Formula; Case; Functional; Remark; Result
Si(100)-(2×1) with 0.5 ML NH₂ and 0.5 ML H (one of each on every dimer, NH₂ all on one side of the row); "band of the bend of SiH bonded to three Si (mixed with the wag of NH2 bonded to Si; 2 modes per cell) at the reacting site after the step N-H* + SiMe3(NMe2) → N-SiMe3* + HNMe2, 1.2 nm² cell"; r²SCAN+rVV10; the product may have lower forms; "intensity-weighted centroid of the harmonic frequencies 615 1/cm; harmonic frequency ω of the deuterated analog (D for H) 456 1/cm"
gaseous MgCp(NHtBu); name: (tert-butylamido)(cyclopentadienyl)magnesium; G0W0@ωB97X-D3(BJ)//ωB97X-D3(BJ); not checked against measurements; "vertical ionization energy from occupied level 8 (counted from the HOMO, degenerate levels as one) 13.6 eV; vertical ionization energy from occupied level 9 (counted from the HOMO, degenerate levels as one) 13.7 eV; vertical ionization energy from occupied level 10 (counted from the HOMO, degenerate levels as one) 13.8 eV; vertical ionization energy from occupied level 11 (counted from the HOMO, degenerate levels as one) 15.0 eV; vertical ionization energy from occupied level 12 (counted from the HOMO, degenerate levels as one) 15.6 eV; vertical ionization energy from occupied level 13 (counted from the HOMO, degenerate levels as one) 17.5 eV"
amorphous Ga-Zn oxide (Ga:Zn = 5:1); "Ga atom (bonded to 4 O; 3.04 Å from the defect) at an O vacancy (charge 0; the missing O was bonded to 3 Ga; nearest metals Ga at 1.6 Å, Ga at 1.7 Å, Ga at 2.1 Å, Zn at 2.8 Å and Ga at 3.0 Å)"; r²SCAN; "not checked against measurements; a learned potential made the glass; with the core hole its sign may differ"; "initial-state Ga 1s core-level binding energy shift relative to the Ga average in the defect-free film -0.05 eV; initial-state Ga 1s core-level binding energy shift relative to the same atom in the defect-free structure -0.21 eV"
InP(110) at zero adsorbate coverage; etch step SOCl2(g) → 2 Cl (each on 1 In) + SO (on 1 In and 1 P) (SOCl2 breaking its S-Cl bond), 1.47 nm² cell; HSE06-D3(BJ)//r²SCAN+rVV10; "not checked against measurements; a lower path may exist"; "reaction barrier with respect to the adsorbed reactant 0.20 eV; TS energy relative to separated reactants -0.46 eV; activation barrier in the reverse direction 1.86 eV; max_(i<j) (E_j − E_i) along the reaction path 0.20 eV"